First-principles data

crystal; symmetry; expt.; functional; result
Na4SeO5; I4; -; r2SCAN shifted to the HSE06 gap; "direct-transition absorption onset at α = 1 × 10⁴ cm⁻¹ 4.07 eV; computed offset of the absorption onset above the band gap 0.73 eV; direct-transition absorption onset at α = 10 × 10⁴ cm⁻¹ 4.93 eV; α_direct at λ = 589 nm 0.00 per μm; ideal solar conversion efficiency of a 0.5 micron thick PV cell without phonon-assisted absorption 0.2 %"
YMnO3 (yttrium manganite); P21/m; YMnO3 (hexagonal, P63cm): optical gap 1.28 eV (single crystal, 298 K, absorption edge); DFT-HSE06; computed E_gap 3.51 eV